DFT results

We ran r²SCAN on ThMn2Si2 (I4/mmm) and found that its current polarization (j_↑ − j_↓)/(j_↑ + j_↓) is 0.0 %, its min. plasma freq. over all directions is 2.07 eV, its ħω_p (largest principal component) is 2.87 eV, its resistivity–mean free path product is 30.3 10⁻¹⁶ Ω m², its ρ × λ (best axis) is 21.4 10⁻¹⁶ Ω m² and its ρλ figure of merit along the least favorable axis is 38.1 10⁻¹⁶ Ω m². When PuNi3-type ThFe3 is calculated with r²SCAN, the current polarization (j_↑ − j_↓)/(j_↑ + j_↓) is 17 %, the min. plasma freq. over all directions is 2.84 eV, the ħω_p (largest principal component) is 3.07 eV, the resistivity–mean free path product is 15.9 10⁻¹⁶ Ω m², the ρ × λ (best axis) is 15.4 10⁻¹⁶ Ω m² and the ρλ figure of merit along the least favorable axis is 16.8 10⁻¹⁶ Ω m². We ran r²SCAN on Ta2Mn3OsC (P4/mmm) and found that its current polarization (j_↑ − j_↓)/(j_↑ + j_↓) is -30 %, its min. plasma freq. over all directions is 2.51 eV, its ħω_p (largest principal component) is 4.29 eV, its resistivity–mean free path product is 14.9 10⁻¹⁶ Ω m², its ρ × λ (best axis) is 11.6 10⁻¹⁶ Ω m² and its ρλ figure of merit along the least favorable axis is 34.4 10⁻¹⁶ Ω m². We ran r²SCAN on LiMnSe2 (P4/mmm) and found that its current polarization (j_↑ − j_↓)/(j_↑ + j_↓) is 100 %, its min. plasma freq. over all directions is 3.94 eV, its ħω_p (largest principal component) is 4.04 eV, its resistivity–mean free path product is 19.2 10⁻¹⁶ Ω m², its ρ × λ (best axis) is 19.2 10⁻¹⁶ Ω m² and its ρλ figure of merit along the least favorable axis is 19.3 10⁻¹⁶ Ω m². We ran r²SCAN on TiCo3 (I4/mmm) and found that its current polarization (j_↑ − j_↓)/(j_↑ + j_↓) is 2 %, its min. plasma freq. over all directions is 4.18 eV, its ħω_p (largest principal component) is 4.90 eV, its resistivity–mean free path product is 8.9 10⁻¹⁶ Ω m², its ρ × λ (best axis) is 8.2 10⁻¹⁶ Ω m² and its ρλ figure of merit along the least favorable axis is 10.8 10⁻¹⁶ Ω m². When L12 FeNi3 (Pm-3m) is calculated with r²SCAN, the current polarization (j_↑ − j_↓)/(j_↑ + j_↓) is 72 %, the min. plasma freq. over all directions is 6.97 eV, the ħω_p (largest principal component) is 6.97 eV, the resistivity–mean free path product is 8.2 10⁻¹⁶ Ω m², the ρ × λ (best axis) is 8.2 10⁻¹⁶ Ω m² and the ρλ figure of merit along the least favorable axis is 8.2 10⁻¹⁶ Ω m². We ran r²SCAN on monoclinic FeGe and found that its current polarization (j_↑ − j_↓)/(j_↑ + j_↓) is 40 %, its min. plasma freq. over all directions is 3.10 eV, its ħω_p (largest principal component) is 5.77 eV, its resistivity–mean free path product is 13.5 10⁻¹⁶ Ω m², its ρ × λ (best axis) is 8.6 10⁻¹⁶ Ω m² and its ρλ figure of merit along the least favorable axis is 28.6 10⁻¹⁶ Ω m². We ran r²SCAN on LiMnTe2 (P3m1) and found that its current polarization (j_↑ − j_↓)/(j_↑ + j_↓) is 85 %, its min. plasma freq. over all directions is 0.88 eV, its ħω_p (largest principal component) is 3.27 eV, its resistivity–mean free path product is 30.7 10⁻¹⁶ Ω m², its ρ × λ (best axis) is 21.4 10⁻¹⁶ Ω m² and its ρλ figure of merit along the least favorable axis is 255.7 10⁻¹⁶ Ω m². We ran r²SCAN on Mn3GaN (Pm-3m) and found that its current polarization (j_↑ − j_↓)/(j_↑ + j_↓) is 16 %, its min. plasma freq. over all directions is 4.47 eV, its ħω_p (largest principal component) is 4.47 eV, its resistivity–mean free path product is 11.4 10⁻¹⁶ Ω m², its ρ × λ (best axis) is 11.4 10⁻¹⁶ Ω m² and its ρλ figure of merit along the least favorable axis is 11.4 10⁻¹⁶ Ω m².